First-principles data

crystal & space group & theory & computed E$_{gap}$ [eV] \\
\hline
B$_{4}$Mo$_{3}$O$_{12}$Pb & C2 & HSE06 & 1.07 \\